| formula | space group | case | method | result | expt. |
|---|---|---|---|---|---|
| SrSn2Se5 | Cmcm | - | r2SCAN+rVV10 | net moment 0.0 μB/atom | - |
| TaCuPr$_{2}$O$_{6}$ | P2$_{1}$/c, no. 14 | - | the study of doping limits (r2SCAN, against HSE06's band edges) | n-type doping limit below the conduction-band bottom 2.60 eV | - |
| copper metaphosphate | P2/c, no. 13 | - | HSE | theoretical least direct gap 4.44 eV; density 3.19 g/cm³; energy above competing phases 40 meV/atom | - |
| Cu2O | C2/m | - | r2SCAN+U+rVV10 | density 6.13 g/cm³ | Cu2O (Pn-3m): density 6 g/cm³ (293 to 298 K) |
| TlS | C2/c | - | r2SCAN+rVV10 | bulk modulus 25 GPa | TlS (TlSe type (TlS I), I4/mcm): bulk modulus 29 GPa (polycrystal, 298 K, high-pressure X-ray diffraction) |
| AlTlO$_{2}$ | Pna2$_{1}$, no. 33 | - | HSE | theoretical band gap 3.6 eV | - |
| α-gallium fluoride | - | - | r2SCAN, averaged at 300 K, over all directions | mean hole mass 7.37 mₑ | - |
| RhRu$_{7}$B$_{16}$ | Imm2, no. 44 | - | r²SCAN | volume 9 Å³/atom | - |
| Y2Zr5O13 | P1 | - | r²SCAN | energy of formation -3.8 eV/atom | - |
| Cu$_{4}$CaP$_{2}$ | P4$_{2}$/mnm, no. 136 | - | HSE | theoretical band gap 0.0 eV | - |
| AlAg$_{2}$Zr$_{2}$ (0001) surface | P$\bar{3}$m1, no. 164 | - | r²SCAN | surface energy 0.8 J/m2 | - |
| LiCu5Mg3Zn4Al4Se16 | P1 | - | HSE | theoretical band gap 1.6 eV | - |
| Ti2SnO6 | P-31m | - | PBEsol, with faces that a learned potential relaxed and DFT didn't | formation energy of a 5 nm particle, from slabs that a learned potential relaxed and DFT didn't -2.519 eV per atom | - |
| HfBaSe$_{3}$ | Cmcm, no. 63 | - | r2SCAN+rVV10 | volume 27 Å³/atom | - |
| samarium copper silicide SmCu2Si2 | I4/mmm, no. 139 | (101)-oriented surface | r²SCAN | surface energy 1.7 J/m2 | - |
| tetragonal strontium carbide | - | - | r²SCAN | density 3.24 g/cm³; energy above competing phases 11 meV/atom; cohesive energy 5.81 eV/atom | density 3.2 g/cm³ (tetragonal) |
| GaAuO$_{2}$ | R$\bar{3}$m, no. 166 | - | HSEsol | theoretical least direct gap 2.65 eV; theoretical band gap with spin-orbit coupling 1.02 eV; density 10.60 g/cm³; energy above competing phases 16 meV/atom | - |
| FePd4 | C2/m | - | r²SCAN | mean surface energy of the equilibrium shape 1.50 J/m²; share of the equilibrium shape on its main form of face 29 %; flatness of the equilibrium shape 1.06; elongation of the equilibrium shape 1.11; sphericity of the equilibrium shape 0.90; formation energy of a 5 nm particle 0.081 eV per atom | - |
| La4C9 | I-43d | - | r²SCAN | density 5.37 g/cm³; energy above competing phases 49 meV/atom; cohesive energy 6.74 eV/atom | - |
| Ti$_{3}$LiO$_{4}$ | I4/mmm, no. 139 | - | r²SCAN | theoretical band gap 0.0 eV | - |
| Bi8Mo7Se14S12 | P3 | elements: metals | r2SCAN+rVV10 | energy of the cheapest swap of two unlike atoms 7.14 eV | - |
| Ti$_{8}$Au$_{3}$N$_{6}$ | P6$_{3}$/mmc, no. 194 | - | r²SCAN | volume 12 Å³/atom | - |
| Co$_{4}$Cu$_{3}$CaO$_{12}$ | Im$\bar{3}$, no. 204 | neutral V$_{\mathrm{O}}$ defect | r²SCAN | change of the net moment by a vacancy 4.06 μB | - |
| ZrTiGe | P4/nmm | (001) surface | RPBE | adsorption energy of C by RPBE 2.40 eV | - |